First-principles data

HSE06 gives Mo1 Nb2 Ti1 (Fm-3m) a density of electronic states g(E) within roughly 0.2 eV on either side of the Fermi level of 1.227 states/eV per atom and an average vF of 5.241 10⁵ m/s.
r2SCAN+D3(BJ) predicts that TiBr2 (R3m) (remark: without LO-TO splitting) has a highest phonon wavenumber at q = 0 (without LO–TO splitting) of 326 1/cm.